crystal & symmetry & system & observed & theory & remark & result \\
\hline
hexagonal zirconium chloride (ZrCl$_{3}$) & P6$_{3}$/mcm, No. 193 & neutral zirconium monovacancy ($\mathrm{V_{Zr}}$), supercell of 24 atoms, under zirconium-rich conditions & - & PET-OMat-S (machine-learned potential) & doubtful: it includes the strain energy of another functional's geometry & defect formation enthalpy ΔH$_{f}$ 0.87 eV \\
Ni2ZnGe & Fm-3m & neutral Zn vacancy, 32-atom cell & - & GGA-PBEsol & - & mean outward NN displacement Δr around the defect -0.026 Å; largest atomic shift in the host crystal 0.046 Å \\
orthorhombic Ti$_{5}$NiBPb$_{2}$ & Amm2, No. 38 & - & - & GGA-PBEsol & - & density of states within about 0.4 eV of the Fermi energy 1.098 states/eV per atom; near-E$_{F}$ spin polarization -4.31 %; maximum local spin moment 0.222 μB \\
tetragonal In$_{2}$BAlN$_{4}$(100) surface & I$\bar{4}$, No. 82 & 11.4 Å thin film & - & r²SCAN & - & calculated band-gap energy 0.43 eV \\
orthorhombic strontium chloride (SrCl$_{2}$) & Pnnm, No. 58 & - & SrCl2 (Fm-3m): band gap = 7.5 eV & BLYP & - & calculated band-gap energy 5.33 eV \\
polar orthorhombic HfO$_{2}$(100) surface & Pca2$_{1}$, No. 29 & 7.8 Å thin film & - & GGA-PBEsol & - & surface energy 1.48 J/m2 \\
rock-salt ZrN & Fm-3m & (110) surface, 11.4 Å film & - & optB88-vdW & doubtful: it includes the strain energy of another functional's geometry & surface energy 2.93 J/m2 \\
orthorhombic Mg$_{2}$Hg intermetallic & Pnma, No. 62 & (100) surface plane, 9.2 Å thin film & - & r²SCAN & doubtful: it includes the strain energy of another functional's geometry & surface energy 0.73 J/m2 \\
orthorhombic InAlScYN$_{4}$ & Pmm2, No. 25 & - & - & DFT-LDA & doubtful: the cell and its end members may not have kept one structure & formation energy referenced to the Pmm2 phases of YScIn$_{2}$N$_{4}$ and YScAl$_{2}$N$_{4}$ 93.47 meV/atom \\
TiO$_{2}$-II(001) surface & - & 9.8 Å thin film & TiO2 (rutile, P42/mnm): mean surface energy = 2.2 J/m² (calorimetry) & rigid-ion Morse (force field) & - & surface energy 1.73 J/m2 \\
low cristobalite (SiO$_{2}$) & - & neutral silicon monovacancy ($\mathrm{V_{Si}}$), cell size N$_{atoms}$ = 24 & - & AM05 & - & net magnetic moment of the simulation cell (spin only) 4 μB; maximum local spin moment 0.910 μB \\
BiVS4 & P-6m2 & Sn substituting for Bi, 1 in 4 & - & DFT-LDA & doubtful: it includes the strain energy of another functional's geometry & substitutional energy -1.18 eV \\
C49 TiSi$_{2}$(001) surface & Cmcm, No. 63 & 5.3 Å thin film & - & DFT-LDA & - & average nearest-neighbour interatomic distance 2.460 Å; extent of the slab's atomic coordinates along the surface normal 3.729 Å; shortest interatomic distance 2.356 Å \\
thortveitite-type In$_{2}$Si$_{2}$O$_{7}$(110) surface & - & 15.4 Å thin film & - & HSE06@PBE & - & calculated band-gap energy 4.42 eV \\
rhombohedral sodium lithium niobium oxide (NaLiNb$_{2}$O$_{6}$) & R3, No. 146 & - & - & GGA-PBE & - & elastic Debye temperature θ$_{D}$ 416.6 K \\
monoclinic SnGe$_{7}$Se$_{5}$TeS$_{2}$ & Pm, No. 6 & - & - & rev-vdW-DF2 & - & calculated band-gap energy 0.63 eV \\
tetragonal cobalt nickel silicide (Co$_{2}$NiSi$_{6}$) & I4/mmm, No. 139 & (100) surface plane, 7.5 Å thin film & - & GGA-PBE & - & workfunction 5.07 eV \\
KNaVF6 & F-43m & - & - & MS2 & - & maximum local spin moment 0.991 μB \\
tetragonal thorium oxide (ThO$_{2}$) & I4/mmm, No. 139 & fluorine-on-oxygen substitution ($\mathrm{F_{O}}$), (001)-oriented, in-plane biaxial strain of -2%, 1 of 16 sites doped & - & r²SCAN+D3(BJ)-ATM & - & substitutional energy 1.72 eV \\
rhombohedral ordered SnS$_{1.5}$Se$_{0.5}$ & R$\bar{3}$m, No. 166 & - & - & GGA-PBEsol & - & ΔH$_{f}$ -0.42 eV per atom \\
Si2CGe & Pmn21 & (100) surface, 8.5 Å film & - & DFT-LDA & - & ionisation energy 4.86 eV \\
triclinic hafnium zirconium tin oxide (Hf$_{2}$ZrSnO$_{8}$) & P1, No. 1 & - & - & r²SCAN & doubtful: the cell and its end members may not have kept one structure & formation energy referenced to the P21 phases of HfZrO$_{4}$ and HfSnO$_{4}$ 16.13 meV/atom \\
Ag(111) surface & - & 16.8 Å thin film & Ag (Fm-3m): mean surface energy = 1.14 J/m² & DFT-LDA & doubtful: it includes the strain energy of another functional's geometry & surface energy 1.15 J/m2 \\
calcite CaCO3 & R-3c & - & static permittivity = 8 (calcite) & GGA-PBEsol & - & static dielectric constant 8.6 \\